crystal & case & theory & remark & result \\
\hline
InGaZnO4 with an amorphous structure & O atom (neighbours Ga at 1.86 Å (which has 4 O), Zn at 2.02 Å (4 O), In at 2.19 Å (5 O), In at 2.26 Å (6 O); 2.57 Å from the defect) at an O vacancy (charge 0; the missing O was bonded to 2 In, 1 Ga and 1 Zn; nearest metals In at 2.1 Å, Zn at 2.2 Å, In at 2.3 Å, Ga at 2.4 Å and Zn at 3.3 Å) & HSE06 ΔSCF on r2SCAN geometries & not checked against measurements; a learned potential made the glass & core-electron binding energy shift ΔCEBE of O 1s from the O mean in the defect-free film 1.04 eV \\
surface reaction Ti(CH3C(CH3)O)(ads) → Ti(ads) + CH3C(CH3)O(ads) on TiN(100), N/Ti-terminated & - & rev-vdW-DF2 & - & transition-state Ti–O bond length for the bond being broken 3.25 Å; rigid-slab imaginary frequency at the first-order saddle point, given as a positive number 79 cm-1; net charge on the adsorbate at the saddle point (Bader partitioning) 0.49 e; ΔZPE‡ (forward) -0.04 eV \\
amorphous In-Ga-Zn oxide (In:Ga:Zn = 1:3:2) & Ga atom (bonded to 4 O; 3.74 Å from the defect) at an O vacancy (charge 0; the missing O was bonded to 2 In, 1 Ga and 1 Zn; nearest metals In at 1.4 Å, Ga at 1.6 Å, In at 2.5 Å, Zn at 2.6 Å and Ga at 3.7 Å) & r2SCAN meta-GGA & such values missed their lab check; a learned potential made the glass & nuclear quadrupole coupling constant C_Q of ⁷¹Ga -20.1 MHz; quadrupole asymmetry parameter η 0.40 \\
gas-phase protolytic ligand exchange between TaCl5 and (CH3)2NNH2 forming Ta(CH3N(CH3)NH)Cl4 and HCl & - & transition-state theory with Eckart tunneling on PBE0-D3(BJ)//ωB97X-D3(BJ) & the same calculation in ωB97M-V missed its lab check on rates & log10 k at 100 °C (high-pressure limit, k in cm³ molecule⁻¹ s⁻¹) -14.3; log10 k at 200 °C (high-pressure limit, k in cm³ molecule⁻¹ s⁻¹) -14.5; log10 k at 300 °C (high-pressure limit, k in cm³ molecule⁻¹ s⁻¹) -14.5; log10 k at 400 °C (high-pressure limit, k in cm³ molecule⁻¹ s⁻¹) -14.6 \\
gas-phase reaction Si5H12 + NH3 → Si(SiH3)3(NH2) + SiH4 & - & CCSD(T)//PBE0-D3(BJ) & not checked against measurements & reaction enthalpy at 298 K -12.2 kJ/mol \\
SiO2(101) (α-cristobalite, single SiOH: 4.9 nm⁻²) & N atom (in a molecule with no bond to the surface; bonded to 3 C; accepting an H bond from O) of intact adsorbed NMe3, adsorbed at a surface density of 0.61 × 10¹⁴ per cm² & HSE06 ΔSCF on r2SCAN+rVV10 geometries & not checked against measurements & core-level N 1s binding-energy shift (relative to N bonded to 3 C in gaseous NMe3) 0.86 eV \\
O-deficient orthorhombic Pca2_1 ZrO2 with uncompensated vacancies on 3.12% of the O sites & (111) film, biaxial misfit strain -2%, Zr32O62 computational cell & DFT-LDA & not checked against measurements & direction-averaged clamped-strain static permittivity 23.5; static relative permittivity εr along the film normal at constant strain 24.8; mean electronic dielectric constant 6.07; static k value along the long a-axis at fixed strain 20.7; εb at fixed strain (static) 24.8; ε33^S (static, polar axis c) 24.9 \\
the reaction CH2CCCHCHC* → CHCCCHCHC* + H* on Al/Ir-terminated IrAl(110) & - & rev-vdW-DF2 & this method missed its lab check & activation barrier relative to the adsorbed reactant 1.25 eV \\
the reaction MoBr4(g) + 4/3 Si3H8(g) → MoSi2(s) + 2 SiBr2(g) + 16/3 H2(g) & - & optB88-vdW//rev-vdW-DF2 & this method missed its lab check, putting depositions too far uphill & ΔE_rxn (electronic) -1.01 eV; ΔrG at 200 °C, pi = 1 bar for every gas -3.81 eV; ΔrG at 300 °C, pi = 1 bar for every gas -4.32 eV; ΔrG at 400 °C, pi = 1 bar for every gas -4.85 eV \\
H(ads) on Ir(111) predosed with F to 13.6 atoms per nm² & surface cell area 1.03 nm² & r2SCAN+rVV10//rev-vdW-DF2 & the same calculation in rev-vdW-DF2 missed its lab check on clean surfaces & formation energy relative to H2(g) -0.55 eV; shift in adsorption energy vs. the clean surface (positive if weaker) 0.07 eV \\
H-covered Ge(110) & reaction Si3H8(g) + H* → SiH3* + Si2H6(g) (exchange with a surface group; the two bonds swap partners) at a surface Ge atom, 1.36 nm² surface cell & transition-state theory on ωB97M-V//r2SCAN+rVV10 with a CCSD(T) cluster correction & not checked against measurements; a lower path may exist & log10 of the gas-surface reaction rate in s⁻¹ per free site at a reactant gas pressure of 1 Torr and 300 °C -17.5; log10 of the gas-surface reaction rate in s⁻¹ per free site at a reactant gas pressure of 1 Torr and 400 °C -14.7; log10 of the gas-surface reaction rate in s⁻¹ per free site at a reactant gas pressure of 1 Torr and 500 °C -12.6; common logarithm of the rate constant in s⁻¹ for the adsorbed reactant to cross the barrier at 300 °C -9.5; common logarithm of the rate constant in s⁻¹ for the adsorbed reactant to cross the barrier at 400 °C -6.2; common logarithm of the rate constant in s⁻¹ for the adsorbed reactant to cross the barrier at 500 °C -3.8 \\
rutile TiO2 with 2 Sc for Ti and 1 O vacancy in 8 formula units & lowest arrangement found, (110) film at 0% biaxial strain, space group Imm2, the ideal rutile cell's axes a ≤ b, single domain at 0 K and fixed strain & DFT (PBEsol) & the same calculation in r2SCAN+rVV10 missed its lab check; for one orientation of the dopants; undoped rutile TiO2 comes out much too soft & cross-plane relative permittivity εr from the D–E chord between ±1 MV/cm 19.2; electric-field-induced polarisation at 1 MV/cm along the stiffer of the two film-normal directions 1.58 μC cm⁻²; energy stored per unit volume at a through-thickness field of 1 MV/cm of the stiffer polarity 0.78 J/cm³ \\